[HSE06@PBE] (100) HfO2 surface in P42/nmc, #137, 8.9-Å-thick slab: computed Eg = 4.9 eV; vs experimental value: bulk HfO2 (phase not stated): band gap = 5.8 eV
[r²SCAN] W2Mo5 in C2/m, #12: computed Eg = 0.0 eV
[GGA-PBEsol] (010) Pt2AgCu4Al3 surface in Cm, #8, 6.3-Å-thick slab: computed Eg = 0.0 eV
[HSE06@PBE] (110) rock-salt BaO surface, 7.8-Å-thick slab: computed Eg = 2.9 eV; vs experimental value: bulk BaO (rocksalt, Fm-3m): band gap = 4.0 eV